1. CoIr2 in Immm: r2SCAN resistivity times mean free path along worst axis 6.55 ×10⁻¹⁶ Ω m², spin polarisation of current -16 %